First-principles data

1. Si5Ge7P16 (P1): revPBE m_e* 0.37 m_e
2. ordered Zr0.5Ti0.5O2 (No. 8): GLLB-SC (remark: doubtful) m_e* 6.21 m_e
3. Al7As4Sb3 (No. 160), -1.5% biaxial strain in the (0001) plane: PBE m_e* 0.10 m_e
4. ordered Mg0.5Zn0.5F2 (No. 141), at 2.5 GPa: PBE m_e* 0.47 m_e
5. ordered Sn0.5Si0.5O2 (No. 4), +1.8% shear strain between [100] and [010]: PBEsol m_e* 0.53 m_e
6. Cd4SiS6 (No. 9), +4.5% shear strain between [010] and [001]: GLLB-SC m_e* 0.23 m_e
7. InScO3 (No. 194), on the lattice of InAlO3: r2SCAN+rVV10 (remark: doubtful) m_e* 0.34 m_e
8. CdPb5S6 (Cmm2): PBEsol (remark: doubtful: the gap is so narrow that the bands may be inverted) m_e* 0.24 m_e
9. alpha-MgSO4: r²SCAN m_e* 0.49 m_e
10. In3GaTe2Se2, isolated sheet: PBE+D3 m_e* 0.19 m_e
11. Ta2O5 (No. 25), +1% uniaxial strain along [001]: r²SCAN m_e* 0.60 m_e
12. LuSiGeTaO8 (No. 119): r²SCAN m_e* 1.80 m_e
13. ordered Sc0.75In0.25N (No. 215), +1% biaxial strain in the (111) plane: PBE m_e* 0.32 m_e
14. Cs4BiTaCl12 (No. 166): PW91 (remark: doubtful) m_e* 4.75 m_e
15. ordered ZnTe0.25Se0.75 (No. 215), at 2 GPa: r2SCAN+D3(BJ) m_e* 0.14 m_e
16. ordered Sc0.5In0.5N (No. 123): PW91 m_e* 0.09 m_e